1. BMg<sub>2</sub>Pt<sub>4</sub> (space group Cmmm), at a pressure of 9 GPa: HSE06 average volume per atom 14.2 Å^3/atom